Computed values

free-standing (101) slab of polar orthorhombic (Pca21) ZrO₂ with 6 cation layers, polar along c, F⁻ addition (positive face) paired with O-to-F exchange (negative face), 1 of each per cell, in-plane area 37 Å² | r2SCAN on r2SCAN+rVV10 geometries (remark: not checked against measurements; the bare film is only metastable) | reaction energy ΔEr of the bare film with HF, releasing H₂O, per pair of charges placed on the faces (negative if exothermic) -3.804 eV
free-standing (011) slab of polar orthorhombic (Pca21) HfO₂ with 8 cation layers, polar axis [001], NH₃-covered surfaces (1 NH₃/37 Å² each) | LDA on r2SCAN+rVV10 geometries (remark: not checked against measurements; includes the effect of the field from its faces' net charge; the bare film is only metastable; it may have no barrier to the lower form; only metastable) | mean NH₃ uptake energy per molecule, relative to the adsorbate-free film (negative if downhill) -1.632 eV
free-standing (010) slab of polar orthorhombic (Pca21) Hf₀.₅Zr₀.₅O₂ with 6 cation layers, polarization along the c axis, alternating Hf/Zr layers, coverage of 1 NH₃ per 27 Å² on each surface | HSE06 on r2SCAN+rVV10 geometries (remark: not checked against measurements; the bare film is only metastable) | mean NH₃ uptake energy per molecule, relative to the adsorbate-free film (negative if downhill) -1.369 eV